Q: What does DFT-PBE give for TiZrGe (Cmcm)?
A: The formation energy is -0.63 eV/atom.